- α-cristobalite SiO2(101) with 4.9 single silanols per nm², band of the C-H stretch of CH3 bonded to C (mixed with the antisymmetric C-H stretch of CH2 bonded to C and Zn; one mode per cell) at the reacting site after the step Hf-O-H* + ZnEt2 → Hf-O-ZnEt* + C2H6 (earlier: HfCl4 binds at O-H and loses Cl as HCl, then H2O replaces the grafted group's Cl with OH, releasing HCl (three times)), 1.6 nm² cell: r2SCAN+rVV10 (remark: not checked against measurements; the product may have lower forms) surface-normal component of the infrared intensity per cell 0.4 km/mol